Simulation summary

DFT-r2SCAN predicts that LaInGa₂O₆ [Pnma] has a formation energy of -2.41 eV/atom.
r2SCAN+rVV10 predicts that Sc₂SiTe₅ [P-1] has a formation energy of -0.84 eV/atom.